Computed values

Task: estimate the DFT-HSE06 result for orthorhombic bismuth indium oxide (BiInO4) [Cmmm].
Answer: calculated least direct gap 0.73 eV and calculated band gap with spin-orbit coupling 0.78 eV

Task: estimate the DFT-HSE06 result for trigonal Ga2SSe [P-3m1].
Answer: calculated least direct gap 2.27 eV

Task: estimate the DFT-HSE06 result for cubic lithium magnesium silicide (Li2MgSi) [P-43m].
Answer: calculated least direct gap 0.59 eV

Q: What does DFT-HSE06 give for trigonal In2O6Te [P321]?
A: The calculated least direct gap is 3.09 eV.

Task: estimate the HSEsol result for rhombohedral indium tungsten oxide (In6WO12) [R-3].
Answer: calculated least direct gap 3.83 eV, calculated band gap with spin-orbit coupling 3.83 eV, density 7.77 g/cm³ and energy above competing phases 12 meV/atom

Task: estimate the DFT-HSE06 result for hexagonal cesium potassium telluride (CsKTe2) [P-62m].
Answer: calculated least direct gap 1.58 eV and calculated band gap with spin-orbit coupling 1.07 eV

Q: What does DFT-HSE06 give for ferberite (FeWO4) [P2/c]?
A: The calculated least direct gap is 2.06 eV and the calculated band gap with spin-orbit coupling is 2.05 eV.

Q: What does DFT-HSE06 give for tetragonal lithium cadmium indium sulfide (LiCd2InS4) [I-42m]?
A: The calculated least direct gap is 2.71 eV, the calculated band gap with spin-orbit coupling is 2.69 eV, the density is 4.08 g/cm³ and the energy above competing phases is 3 meV/atom.